Calculated properties

## Be2MgSe3 in Cmc21, no. 36
an optimally tuned hybrid (PBE-based) results
tuned short-range Fock exchange fraction α: 41.9 %
⟨r²⟩ − ⟨r⟩² of the Wannier function used for tuning: 2.19 Å²

## GeLiTe2 in P-1, no. 2
an optimally tuned hybrid (PBE-based) results
tuned short-range Fock exchange fraction α: 34.9 %
⟨r²⟩ − ⟨r⟩² of the Wannier function used for tuning: 3.15 Å²

## ZnGaON in Pmc21
an optimally tuned hybrid (PBE-based) results
tuned short-range Fock exchange fraction α: 22.8 %
⟨r²⟩ − ⟨r⟩² of the Wannier function used for tuning: 1.47 Å²

## AlLa3Te6 in Cmc21, no. 36
an optimally tuned hybrid (PBE-based) results
tuned short-range Fock exchange fraction α: 33.1 %
⟨r²⟩ − ⟨r⟩² of the Wannier function used for tuning: 3.86 Å²

## pyrite-type magnesium ditelluride
an optimally tuned hybrid (PBE-based) results
tuned short-range Fock exchange fraction α: 31.3 %
⟨r²⟩ − ⟨r⟩² of the Wannier function used for tuning: 3.35 Å²

## Sr6GaN5 in P63/mcm
an optimally tuned hybrid (PBE-based) results
tuned short-range Fock exchange fraction α: 15.4 %
⟨r²⟩ − ⟨r⟩² of the Wannier function used for tuning: 3.24 Å²

## Ga2SiTe in I-42d
an optimally tuned hybrid (PBE-based) results
tuned short-range Fock exchange fraction α: 23.1 %
⟨r²⟩ − ⟨r⟩² of the Wannier function used for tuning: 2.73 Å²

## HgP2 in P-3m1, no. 164
an optimally tuned hybrid (PBE-based) results
tuned short-range Fock exchange fraction α: 35.4 %
⟨r²⟩ − ⟨r⟩² of the Wannier function used for tuning: 4.29 Å²

## Ag2GaInSe2Te2 in C2, no. 5
an optimally tuned hybrid (PBE-based) results
tuned short-range Fock exchange fraction α: 31.4 %
⟨r²⟩ − ⟨r⟩² of the Wannier function used for tuning: 3.22 Å²

## MgGeN2 in I-42d
an optimally tuned hybrid (PBE-based) results
tuned short-range Fock exchange fraction α: 23.2 %
⟨r²⟩ − ⟨r⟩² of the Wannier function used for tuning: 1.38 Å²

## wurtzite zinc(II) sulfide
an optimally tuned hybrid (PBE-based) results
tuned short-range Fock exchange fraction α: 31.9 %
⟨r²⟩ − ⟨r⟩² of the Wannier function used for tuning: 1.99 Å²

## AuBaO2 in C2/m, no. 12
an optimally tuned hybrid (PBE-based) results
tuned short-range Fock exchange fraction α: 21.4 %
⟨r²⟩ − ⟨r⟩² of the Wannier function used for tuning: 1.49 Å²